r²SCAN predicts that wurtzite GaN with Zn on 2.08% of the cation sites and O on 2.08% of the anion sites (zero stress, one Ga₄₇ZnN₄₇O SQS supercell, coherent switching path through the planar layered-hexagonal structure) has a Ps = ΔP/2 along the c axis of 132.4 μC cm⁻². LDA predicts that wz-GaN with a cation-site B concentration of 4.17% (-1% biaxially strained (0001) film, disorder represented by a single Ga₄₆B₂N₄₈ SQS, concerted polarization flip through the flat-layered hexagonal structure) has a Ps = ΔP/2 along the c axis of 143.1 μC cm⁻². LDA predicts that wz-Al₀.₈₃Sc₀.₁₇N with a cation-site Ga concentration of 50% (zero stress, one Ga₂₄Al₁₆Sc₈N₄₈ SQS supercell, coherent switching path through the planar layered-hexagonal structure) has a Ps = ΔP/2 along the c axis of 128.2 μC cm⁻². GGA-PBEsol gives wurtzite GaN with Sc on 41.7% of the cation sites ((0001) film at -1% biaxial strain, one quasi-random Ga28Sc20N48 cell, uniform polarization reversal through the layered hexagonal structure) a Ps = ΔP/2 along the c axis of 117.4 μC cm⁻². GGA-PBEsol predicts that wurtzite AlN with Y on 16.7% of the cation sites (stress-free, one quasi-random Al40Y8N48 cell, uniform polarization reversal through the layered hexagonal structure) has a Ps = ΔP/2 along the c axis of 118.9 μC cm⁻². LDA predicts that wz-GaN with a cation-site B concentration of 12.5% (zero stress, one Ga₄₂B₆N₄₈ SQS supercell, coherent switching path through the planar layered-hexagonal structure) has a Ps = ΔP/2 along the c axis of 143.6 μC cm⁻². r2SCAN+rVV10 predicts that wz-GaN with a cation-site Sc concentration of 50% (+1% biaxially strained (0001) film, disorder represented by a single Ga₂₄Sc₂₄N₄₈ SQS, concerted polarization flip through the flat-layered hexagonal structure) has a Ps = ΔP/2 along the c axis of 91.9 μC cm⁻², a mean anion travel with respect to the cation sublattice of 0.916 angstrom and a path-averaged effective charge of an anion of -3.17 e. r2SCAN+rVV10 gives wurtzite ZnO with Mg on 41.7% of the cation sites (stress-free, one quasi-random Zn28Mg20O48 cell, uniform polarization reversal through the layered hexagonal structure) a Ps = ΔP/2 along the c axis of 81.5 μC cm⁻², a mean anion travel with respect to the cation sublattice of 1.191 angstrom and a path-averaged effective charge of an anion of -2.00 e. r²SCAN gives wz-ZnO with a cation-site Mg concentration of 16.7% (zero stress, one Zn₄₀Mg₈O₄₈ SQS supercell, coherent switching path through the planar layered-hexagonal structure) a Ps = ΔP/2 along the c axis of 83.6 μC cm⁻². GGA-PBEsol gives wurtzite Al0.75Sc0.25N with B on 8.33% of the cation sites ((0001) film at -1% biaxial strain, one quasi-random Al32Sc12B4N48 cell, uniform polarization reversal through the layered hexagonal structure) a Ps = ΔP/2 along the c axis of 123.6 μC cm⁻². LDA gives wurtzite GaN with Sc on 8.33% of the cation sites (stress-free, one quasi-random Ga44Sc4N48 cell, uniform polarization reversal through the layered hexagonal structure) a Ps = ΔP/2 along the c axis of 132.8 μC cm⁻². r2SCAN+rVV10 predicts that wurtzite AlN with Sc on 16.7% of the cation sites ((0001) film at +2% biaxial strain, one quasi-random Al40Sc8N48 cell, uniform polarization reversal through the layered hexagonal structure) has a Ps = ΔP/2 along the c axis of 111.9 μC cm⁻², a mean anion travel with respect to the cation sublattice of 1.022 angstrom and a path-averaged effective charge of an anion of -3.05 e.